Calculated properties

- InGaZnO4 in the amorphous state, In atom (bonded to 5 O; 3.12 Å from the defect) at interstitial H (charge -1; as a hydroxyl; nearest metals Zn at 2.4 Å, Ga at 2.4 Å, Zn at 2.5 Å, In at 2.7 Å and In at 2.8 Å): LAK on r²SCAN geometries (remark: such values missed their lab check, which had only other elements; a learned potential made the glass; metals trap two of the electrons, and in HSE06 such forms are almost never as stable as charge +1) C_Q (e²qQ/h) of ¹¹⁵In 186 MHz